Simulation summary

When the band of the N-N stretch of NH bonded to Hf and N (mixed with the symmetric N-C stretch of CH3 bonded to N; rock of CH3 bonded to N; one mode per cell) at the reacting site after the step O-HfCl3* + Me2NNH2 → O-HfCl2(NHNMe2)* + HCl (earlier: HfCl4 binds at O-H and loses Cl as HCl) on (101) surface of α-cristobalite SiO2 with 4.9 Q³ silanols/nm² (1.6 nm² per periodic cell) is calculated with rev-vdW-DF2 (remark: not checked against measurements; the product may have lower forms), the absolute IR intensity A per cell (E-field perpendicular to the surface) is 28 km/mol.

When the band of the bend of CH bonded to two C (mixed with the C-C stretch of CH bonded to two C; the 2nd highest in wavenumber of 9 such; one mode per cell) at the reacting site after the step N-H* + SiPh(OMe)3 → N-SiPh(OMe)2* + MeOH on β-Si3N4(0001) with surface densities of 6.0 nm⁻² for NH2 and 6.0 nm⁻² for NH (1.5 nm² per periodic cell) is calculated with rev-vdW-DF2 (remark: not checked against measurements; the product may have lower forms), the absolute IR intensity A per cell (E-field perpendicular to the surface) is 0.7 km/mol.

We ran DFT-PBEsol on the band of the Si-H stretch of SiH2 bonded to Cl and Ge (2 modes per cell) at the reacting site after the step SiH3Cl(g) → SiH2Cl* + H* (at the two atoms of one dimer (bare Si and bare Ge)) on clean Si(001)-2×1 (2.4 nm² cell) (remark: not checked against measurements; the product may have lower forms) and found that its absolute IR intensity A per cell (E-field perpendicular to the surface) is 23 km/mol.